r2SCAN+rVV10 with HSE06 band edges run on cubic TiN(100)/monoclinic Y₂GeO₅(10-1) interface (remark: this method failed a lab check: a barrier's change between two metals on one substrate) finished: electron Schottky barrier = 1.00 eV, hole Schottky barrier = 4.86 eV
r²SCAN run on cubic HfTi₂W (space group F-43m) finished: theoretical band gap = 0.0 eV
r2SCAN+rVV10 with HSE06 band edges run on W(110)/corundum-structured Al₂O₃(0001) stack finished: electron Schottky barrier = 4.87 eV [lab value: W on Al2O3: Schottky barrier for electrons = 3.9 eV (film, STM hot-electron injection)]
r²SCAN run on orthorhombic ScTi₃V₄W₄B₈C₄ (space group Amm2) finished: ΔEf = -0.7 eV/atom